TPSS run on zirconium dioxide (C2/m) (remark: doubtful: it includes the strain energy of another functional's geometry) finished: energy per atom referenced to the P3121 structure = -231.9 meV/atom